compound; space group; system; method; result
Fm-3m CaF2(110) on R-3m KLaO2(10-14), fit 2; -; -; r²SCAN+rVV10; "work of separation 0.966 J/m²; shortest distance across 2.37 Å; interface dipole 0.767 eV"
Fm-3m CaO(100) on R-3m SrZrN2(10-14); -; -; r²SCAN+rVV10 with HSE06 band edges; "valence offset (film less substrate) -2.33 eV; conduction offset (film less substrate) 1.83 eV"
Li2ZnBe3B2O8; P-4; (102) surface; DFT (r2SCAN); surface energy 1.0 J/m2
4H SiC(10-10) on P63mc GaN(10-10); -; -; r²SCAN+rVV10; "work of separation 2.61 J/m²; shortest distance across 1.58 Å; interface dipole 0.583 eV"